Computed values

LAK on r2SCAN geometries predicts that a Zn atom (bonded to 4 O at 1.91 to 2.31 Å) in a-Ga-Zn-O (cation ratio Ga:Zn = 1:1) (defect-free, melt-quenched sample 3) (remark: such values missed their lab check; a learned potential made the glass) has a C_Q(⁶⁷Zn) of 37.1 MHz.
LAK on r2SCAN geometries gives a Zn atom (bonded to 4 O at 1.93 to 1.99 Å) in amorphous mixed oxide of indium, gallium and zinc in the atomic proportions 2:1:3 (defect-free, melt-quenched sample 5) (remark: such values missed their lab check; a learned potential made the glass) a C_Q(⁶⁷Zn) of -8.2 MHz.
r²SCAN predicts that a Zn atom (neighbours O at 1.94, 1.95, 1.99 and 2.04 Å; nearest metal Zn at 2.76 Å; 2.49 Å from the defect) at interstitial H (charge +1; as a hydroxyl; nearest metals Zn at 2.2 Å, Zn at 2.4 Å, Zn at 2.5 Å, Zn at 2.6 Å and Zn at 3.0 Å) in a-In-Zn-O (cation ratio In:Zn = 1:5) (remark: such values missed their lab check; a learned potential made the glass; includes a lasting rearrangement of the glass) has a C_Q(⁶⁷Zn) of 21.6 MHz and an asymmetry parameter of the nuclear quadrupole interaction of 0.61.
r²SCAN predicts that a Zn atom (bonded to 4 O; 3.70 Å from the defect) at an O vacancy (charge +2; the missing O was bonded to 2 In, 1 Ga and 1 Zn; nearest metals Zn at 2.3 Å, Ga at 2.3 Å, In at 2.4 Å, In at 2.4 Å and Zn at 3.7 Å) in amorphous InGaZnO4 (cooled at 3 K/ps) (remark: such values missed their lab check; a learned potential made the glass) has a C_Q(⁶⁷Zn) of 28.7 MHz and an asymmetry parameter of the nuclear quadrupole interaction of 0.72.